{"compound": "rhombohedral BiGeScTe4", "space_group": "R3m", "method": "EV93", "harmonic average of the effective mass of holes over crystal directions [mₑ]": 0.220}
{"compound": "monoclinic Ca2O8Ti3(1 1 0)", "space_group": "C2/m", "system": "5.2 Å film", "method": "rigid-ion Morse (force field)", "surface energy [J m⁻²]": 1.16}
{"compound": "monoclinic Ca3Ni7Si2", "space_group": "C2/m", "system": "Y_Ca (16-fold site), 1 in 9", "method": "HSE", "D(E) averaged from about 0.4 eV below to about 0.4 eV above EF [states/eV per atom]": 0.361}
{"compound": "monoclinic Ag4Au4Ga2Sb", "space_group": "C2/m", "method": "GGA-PBEsol", "enthalpy of formation [eV per atom]": -0.07}
{"compound": "trigonal ordered HfPtS1.5Se2.5", "space_group": "P3m1", "system": "neutral O_i, 48-atom cell", "method": "GGA-PBEsol", "computed max. energy gap near EF [eV]": 0.403, "computed electronic gap between occupied and empty levels [eV]": 0.403}
{"compound": "TiGeO4", "space_group": "I-4m2", "system": "(100) surface, 3.7 Å film", "method": "GGA-PBEsol", "surface energy [J m⁻²]": 0.65}
{"compound": "tetragonal Al2CO", "space_group": "P-4m2", "method": "evGW0@r²SCAN", "computed max. energy gap near EF [eV]": 2.311, "computed electronic gap between occupied and empty levels [eV]": 2.311}
{"compound": "Cu2HgGeS2Se2", "space_group": "Fmm2", "method": "r²SCAN+D3(BJ)-ATM", "remark": "doubtful: the gap is so narrow that the bands may be inverted", "electron effective mass [mₑ]": 0.07}
{"compound": "orthorhombic Cs4O8SeTe", "space_group": "Cmmm", "method": "r²SCAN", "mean separation ⟨d⟩ between selenium and its 6 closest neighbors [angstrom]": 1.884}
{"compound": "SrCuIn3", "space_group": "I4mm", "system": "(100) surface, 9.0 Å film", "method": "r²SCAN", "computed band gap [eV]": 0.00}
{"compound": "monoclinic Ni2Pb2Sn2Zn", "space_group": "Cm", "method": "r²SCAN", "density [g/cm3]": 9.552, "mean nearest-neighbour distance [angstrom]": 2.628, "mean separation ⟨d⟩ between tin and its 4 closest neighbors [angstrom]": 2.743, "mean separation ⟨d⟩ between lead and its 4 closest neighbors [angstrom]": 2.759}
{"compound": "triclinic ordered W0.75Mo0.25S0.75Te1.25", "space_group": "P1", "method": "rVV10", "computed max. energy gap near EF [eV]": 0.400, "computed electronic gap between occupied and empty levels [eV]": 0.400}